{"formula": "isolated neutral P–Sn diatomic system", "case": "lowest electronic state found, relative to the separate atoms", "xc": "scalar-relativistic MP2", "remark": "not checked against measurements", "interatomic potential at 0.6 Å [eV]": 817.8, "interatomic potential at 0.7 Å [eV]": 498.1, "interatomic potential at 0.8 Å [eV]": 299.8, "interatomic potential at 0.9 Å [eV]": 184.2, "interatomic potential at 1 Å [eV]": 116.9, "interatomic potential at 1.1 Å [eV]": 76.26}
{"formula": "an isolated pair of neutral Rb and Bi atoms", "case": "lowest electronic state found, relative to the separate atoms", "xc": "scalar-relativistic Hartree-Fock", "remark": "not checked against measurements", "interatomic potential at 0.8 Å [eV]": 729.0, "interatomic potential at 0.9 Å [eV]": 456.2, "interatomic potential at 1 Å [eV]": 294.5}
{"formula": "isolated neutral Nb–Ru diatomic system", "case": "lowest electronic state found, relative to the separate atoms", "xc": "scalar-relativistic CCSD(T)", "remark": "not checked against measurements; less sure, as one determinant describes the pair poorly", "interatomic potential at 1.8 Å [eV]": -4.232, "interatomic potential at 2 Å [eV]": -4.997}
{"formula": "isolated neutral Kr–Cd diatomic system", "case": "lowest electronic state found, relative to the separate atoms", "xc": "scalar-relativistic MP2", "remark": "not checked against measurements", "interatomic potential at 2.8 Å [eV]": 0.464, "interatomic potential at 3 Å [eV]": 0.241, "interatomic potential at 3.25 Å [eV]": 0.092, "interatomic potential at 3.5 Å [eV]": 0.021}
{"formula": "isolated neutral Te–Pb diatomic system", "case": "lowest electronic state found, relative to the separate atoms", "xc": "scalar-relativistic CCSD(T)", "remark": "not checked against measurements; lacks spin-orbit coupling, which matters here", "interatomic potential at 1.2 Å [eV]": 155.1, "interatomic potential at 1.3 Å [eV]": 101.0, "interatomic potential at 1.4 Å [eV]": 66.23, "interatomic potential at 1.5 Å [eV]": 43.38, "interatomic potential at 1.6 Å [eV]": 28.06, "interatomic potential at 1.8 Å [eV]": 10.43}
{"formula": "an isolated pair of neutral Hf and Au atoms", "case": "lowest electronic state found, relative to the separate atoms", "xc": "scalar-relativistic CCSD(T)", "remark": "not checked against measurements", "interatomic potential at 0.45 Å [eV]": 7525.8, "interatomic potential at 0.9 Å [eV]": 492.1, "interatomic potential at 1 Å [eV]": 297.7}
{"formula": "isolated neutral Kr–Te diatomic system", "case": "lowest electronic state found, relative to the separate atoms", "xc": "scalar-relativistic LDA", "remark": "not checked against measurements", "interatomic potential at 0.3 Å [eV]": 10953.1, "interatomic potential at 0.35 Å [eV]": 7485.5, "interatomic potential at 0.4 Å [eV]": 5209.5, "interatomic potential at 0.45 Å [eV]": 3684.8, "interatomic potential at 0.5 Å [eV]": 2696.3, "interatomic potential at 0.6 Å [eV]": 1555.1}
{"formula": "isolated neutral Ti–Cr diatomic system", "case": "lowest electronic state found, relative to the separate atoms", "xc": "scalar-relativistic LDA", "remark": "not checked against measurements", "interatomic potential at 1.8 Å [eV]": -3.877}